* TiP2S6 [#43]: DFT-r2SCAN mean phonon frequency (Ti) 229 cm-1, mean phonon frequency (P) 403 cm-1, mean phonon frequency (S) 244 cm-1